Calculated properties

[r2SCAN] IGZO (InGaZnO4) (P2/m), O_i–W_In complex, ordered cation distribution, stable (not metastable) configuration for each charge state (remark: not checked against measurements): lowest principal value of the defect elastic dipole, q = +1, Fermi energy at the valence-band maximum (expansion positive) = -0.3 eV, P_2 (principal elastic dipole components ordered P_1 ≤ P_2 ≤ P_3, positive = expansive), q = +1, E_F = E_VBM = 8.3 eV, highest principal component of the elastic dipole tensor, P_max (charge state +1, Fermi level at the valence band maximum, positive for expansion of the host) = 16.0 eV
[PBEsol ΔSCF on r2SCAN+rVV10 geometries] clean (100) surface of MgO, O atom (bonded to O and 2 Mg of the surface) of adsorbed atomic O, adsorbed at a surface density of 0.71 × 10¹⁴ per cm² (remark: less sure, as electrons probably drifted into a level that the hole pulls down): O 1s core-level binding energy (CLBE, from the surface's pre-adsorption vacuum level, aligned to one measured peak) = 535.64 eV, O 1s core-level shift with respect to the substrate line = 1.60 eV
[HSE06 ΔSCF on r2SCAN+rVV10 geometries] H/Si(100)-(2×1) (1 ML, one H per dimer atom), surface Si atom (bonded to H and 2 Si, and to O of the adsorbate; 0.1 Å above the adsorbate-free surface's top heavy atom) beside reacted SO2 (inserted into a surface Si-Si bond), adsorbed at a surface density of 0.85 × 10¹⁴ per cm² (remark: its lab check passed, but had no case like this; other products may be lower): Si 2p3/2 core-level binding energy (CLBE, from the surface's pre-adsorption vacuum level, aligned to one measured peak) = 105.08 eV, Si 2p3/2 core-level shift with respect to the substrate line = 1.17 eV
[ωB97M-V//ωB97X-D3(BJ)] gaseous Sc(OH)2⁻, anion of: dihydroxoscandium: ground-state spin multiplicity (2S + 1) = 1
[rev-vdW-DF2] interstitial C atom beneath the Ru(0001) surface, 1.7 C nm⁻², minimum-energy site for 2.15 Å ≤ depth ≤ 4.3 Å: vertical offset of C above the highest atoms of the clean substrate = -3.10 Å, distance between C and the closest Ru atom = 2.00 Å, atoms-in-molecules (AIM) charge of carbon = -0.78 e
[PBEsol+SOC + Landauer transport] Ag at the Σ5 (210)[001] symmetric tilt grain boundary in fcc Ir, substituting for Ir, 1.21 solute atoms per nm² (remark: the same calculation in r2SCAN missed its lab check on pure metals' clean boundaries; may not be converged): excess specific resistance relative to the clean boundary = 0.059 fΩ m², resistance-area product = 0.555 fΩ m², mean electron reflectivity = 52.0 %, Landauer G/A = 0.9377 ×10¹⁵ S/m²
[r2SCAN+rVV10] OH-terminated α-cristobalite SiO2(101) with 4.9 single Si-OH groups per nm², loss peak (mostly the O-H stretch of weakly hydrogen-bonded OH bonded to Si) in the infrared difference spectrum (after less before, reacting groups only, field normal to the surface, 20 cm-1 line width) of the step O-H* + RuCp2 → O-Ru(C5H5)* + CpH, supercell cross-section 1.6 nm² (remark: such values missed their lab check in r2SCAN+rVV10; the product may have lower forms): vibrational frequency in the harmonic approximation = 3697 1/cm
[r2SCAN+rVV10] La in place of Hf at the 180° domain wall on (100) in polar orthorhombic (Pca21) HfO2, with the tetragonal pattern reversed and the polar layers in register, charge -1, defect at (0, 0, 0) of the non-polar parent's cell, one defect per 51 Å² of wall (remark: not checked against measurements; uncorrected for its images' field, which can attract the wall): binding energy of the defect to the domain wall, positive for attraction = 0.435 eV, unsigned energy difference of the defect between the two domains = 0.004 eV
[RPBE on rescaled rev-vdW-DF2 geometries] Al in place of one Si atom in the top plane of the Si-terminated C49-TiSi2(021) surface, axes a < c < b (remark: the same calculation in rev-vdW-DF2 missed its lab check on pure metals; the real surface would probably be partly covered by its own adatoms; metastable, as the impurity lies lower away from the site): energy to replace one silicon atom with aluminum using the elemental solids as reservoirs = 0.33 eV, segregation energy E_seg with respect to the same type of site at a depth of 5.4 Å (negative if this site is favoured) = 0.02 eV
[r2SCAN] interstitial N at the coincidence interface of Al-terminated θ-CuAl2(001) with O-terminated α-quartz SiO2(0001), minimum-energy interstitial site, 1 solute atom/1.08 nm², supercell matching 3:5 surface cells, rotation θ = 15°, ε(SiO2) = 3.5%, -0.4% (remark: not checked against measurements; an idealized interface, with no sites tried inside the SiO2; the partner has distorted): E_seg relative to a bulk CuAl2 interstitial site (negative = bound) = -0.54 eV
[transition-state theory on ωB97M-V//r2SCAN+rVV10] amorphous Si3N4 with 4.3 NH2 and 4.3 NH per nm², H2O adsorbed on a full inhibitor layer of acetic acid (bound by AcOH + NH2* → C2H3O2* + NH3; 4.3 per nm²), 1.16 nm² cell, gas at 10 Pa (remark: r2SCAN+rVV10 missed its lab check on layers' densities and losses; one patch of a glass that a learned potential made; the slab has a lower form): log10 of the fractional coverage of physisorbed or chemisorbed intact molecules in equilibrium with the gas at 250 °C, not counting reactions = -6.4
[PBE0-D3(BJ)/SMD//B3LYP-D4] the aqueous cleavage of the Si-F bond of Si(SiH3)3-F (a cluster model of silicon after a halogen's etch) by water (helped by NH4⁺), 3 further explicit waters, etchant at 1 mol/L, an alternative to the lowest path found, associative path (remark: this method missed its lab check): ΔG‡(25 °C, largest rise from reactants or any earlier minimum) = 81.4 kJ/mol
[ωB97M-V without VV10//ωB97X-D3(BJ)] gaseous GeMeBr2, name: dibromo(methyl)germanium: permanent dipole moment = 2.57 D
[r2SCAN+rVV10] Si-doped wurtzite ZnO with Si on 4.17% of cation sites and charge-compensating vacancies on 4.17% of cation sites, relaxed lattice parameters and positions (zero stress), one Zn44Si2O48 SQS, no configurational averaging (remark: not checked against measurements): longitudinal acoustic velocity along c (open circuit) = 6.24 km/s
[PBEsol] copper (Cu) (Fm-3m), Cu vacancy at the 60° 1/2⟨110⟩ dislocation, b = 1/2⟨110⟩, ξ ∥ ⟨110⟩, (111) glide plane, defect repeated periodically every 7.6 Å along the line: distance of the lowest-energy site from the dislocation core centre = 3.4 Å, excess Voronoi volume of the lowest-energy site, evaluated in the undecorated dislocation core = -2.9 %
[r2SCAN+rVV10//rev-vdW-DF2] the reaction Al(C2H5)3I* + TaI4* → Al(C2H5)2I* + Ta(C2H5)I4* on Al-terminated Al3Ta(110) (remark: this method puts whole depositions too far uphill): energy of reaction with all species adsorbed separately = 0.28 eV
[RPBE//rev-vdW-DF2] F adatom on Mo(110) precovered with 7.1 F atoms per nm², cell cross-section 1.12 nm^2 (remark: the same calculation in rev-vdW-DF2 missed its lab check on clean surfaces; the layer rearranges into a higher form than its reference, and a lower one may exist): ΔE_ads (negative for stable adsorption) = -4.22 eV, coverage-induced change in adsorption energy from the clean surface (positive if weaker) = 0.39 eV
[RPBE on rescaled rev-vdW-DF2 geometries] Hf-substituted PtSi(011) (Si-terminated, one Si → Hf, site depth 3.1 Å), b < a < c setting (remark: the same calculation in rev-vdW-DF2 missed its lab check on pure metals): energy to replace one silicon atom with hafnium using the elemental solids as reservoirs = -0.30 eV, segregation energy E_seg with respect to the same type of site at a depth of 5.1 Å (negative if this site is favoured) = -0.46 eV
[r2SCAN] nickel monoaluminide (NiAl) (Pm-3m), compression ∥ [100], all other σ_ij = 0 (remark: past the first instability in r2SCAN): true stress in compression at 24% strain = 136.2 GPa, true stress in compression at 26% strain = 164.8 GPa, true stress in compression at 28% strain = 194.8 GPa, true stress in compression at 30% strain = 224.1 GPa
[r2SCAN] monoclinic zirconium dioxide (P2_1/c), Zr_i, charge +4, atom: O with 4 Zr at 1.98 to 2.28 Å, 2.0 Å from the defect: net Bader charge on O in the ground state = -1.30 e, change in O Bader charge relative to the perfect crystal = 0.00 e
[r2SCAN-D4//ωB97X-D3(BJ)] gas-phase dissociative electron attachment e⁻ + Mo(NtBu)(NMe2) → Mo(NtBu)⁻ + NMe2 (remark: not checked against measurements): reaction threshold energy from thermochemistry at 0 K = 2.79 eV
[rev-vdW-DF2//r2SCAN+rVV10] 4H-SiC(0001), with one H on each top Si atom, after replacing 3.1 H per nm² by F, reaction H(surface) + 1/2 F2(g) → F(surface) + 1/2 H2(g), 0.98 nm^2 surface supercell (remark: r2SCAN+rVV10 missed its lab check on metals; on the hexagonally stacked one of this polytype's two terraces): avg. reaction energy, zero to current coverage = -3.99 eV
[ωB97X-D3(BJ)] reactant complex of the gas-phase reaction HN(CH3)2 + SiF(OSiH3)3 → HF + Si(OSiH3)3(N(CH3)2), singlet; second reactant: a molecular model of a fluoride; surface modeled: silica: relative entropy at 298 K and 1 bar (vs. separated reactants) = -201.0 J/(mol K), Hirshfeld fragment charge (first reactant) = 0.31 e
[r2SCAN] (-203) twin grain boundary of β-Ga2O3 (remark: may depend on the cell's size): nearest-neighbor Ga-Ga distance = 2.94 Å, shortest Ga···O contact = 1.80 Å, nearest-neighbor O-O distance = 2.47 Å
[harmonic transition-state theory on RPBE//rev-vdW-DF2] reaction SiN(C(CH3)(NCH(CH3)2))(CH(CH3)2)* → iPr-amd* + Si* on Ni/Si-terminated NiSi(111), iPr-amd: N,N'-diisopropylacetamidinate (remark: the barrier may be too low, as DFT didn't follow the whole path): log10 of the forward rate coefficient in s⁻¹ at 200 °C = 3.6, log10 of the forward rate coefficient in s⁻¹ at 300 °C = 5.2, log10 of the forward rate coefficient in s⁻¹ at 400 °C = 6.4, common logarithm of the rate constant of the back reaction in s⁻¹ per site, at 300 °C and unit coverages = 6.0
[LC-ωPBE] Si dangling bond (Ge, O, Si back bonds) near the interface in HfO2/SiO2/Si0.75Ge0.25(001) strained to match Si, 0.6 Å into the Si0.75Ge0.25 from interface 1, the upper (001) face of Si0.75Ge0.25 against SiO2, total charge 0, reaction: Si• + H2S → Si-SH + H (remark: one path at one site in one model; the released atom ends up bonded, not free; an end point may not be fully relaxed; the path dips below its end; not checked against measurements): reaction energy = 0.16 eV
[rev-vdW-DF2//r2SCAN+rVV10] amorphous Al2O3 with 7.2 OH per 100 Å² of surface, reaction HBpin → B(pin)* + H* (HBpin = pinacolborane), simulation cell cross-section 1.11 nm² (remark: not checked against measurements; one patch of a glass that a learned potential made; the product is barely a minimum; the slab has a lower form): ΔE_rxn (separated reactants → adsorbed products) = -0.36 eV
[B2GP-PLYP-D3(BJ)//ωB97X-D3(BJ)] electron-impact ion-pair formation from gas-phase MoH(CO) giving Mo(CO)⁺ and H⁻ (remark: not checked against measurements): reaction threshold energy from thermochemistry at 0 K = 8.52 eV
[RPBE ΔSCF on r2SCAN+rVV10 geometries] clean (100) surface of TiN, Cl atom (in ClH2Si; bonded to Si, and to Ti of the surface) of reacted SiH2Cl2 (split into ClH2Si (on Ti) and Cl (on Ti)), adsorbed at a surface density of 0.86 × 10¹⁴ per cm² (remark: not checked against measurements; other products may be lower): ΔBE(Cl 2p3/2) vs. Cl bonded to Si in SiH2Cl2(g) (adsorbate-free surface work function Φ added) = -4.23 eV
[r2SCAN] amorphous oxide of In and Ga in the atomic ratio 1:5, O atom (bonded to 1 In and 2 Ga; 3.73 Å from the defect) at interstitial H (charge +1; as a hydroxyl; nearest metals Ga at 2.3 Å, Ga at 2.6 Å, Ga at 2.6 Å, Ga at 2.7 Å and Ga at 2.9 Å) (remark: not checked against measurements; a learned potential made the glass; without the cell's charged background, about 0.2 eV higher per unit of positive charge; with the core hole its sign may differ): initial-state O 1s core-level binding energy shift relative to the O average in the defect-free film = -0.07 eV, O 1s BE shift (initial state only, same atom, defective minus pristine) = 0.25 eV
[HSE06] monoclinic HfO2 (P21/c), interstitial Mo (remark: a lower state may be missing; a further charge may be stable; this method missed its lab check): lower limit of the stable charge states = 0.00 e
[PBEsol] cobalt (Co) (P6_3/mmc), (0001) cleavage with H occupying interstitial sites on the fracture plane, 9.56 H atoms/nm² (1 per 2 primitive surface cells), charge-neutral supercell, cleaved between atomic layers 1.98 Å apart: maximum local magnetic moment at a rigid opening of 2.2 Å = 1.76 μ_B, largest site magnetic moment with the two halves moved rigidly far apart = 1.76 μ_B